Calculated properties

Compound	Symmetry	Case	Method	Atomic volume [Å^3/atom]
cubic Hf$_{2}$Zr$_{6}$ON	#225	+0.5% uniaxial strain along [110]	SevenNet-0 (machine-learned potential)	19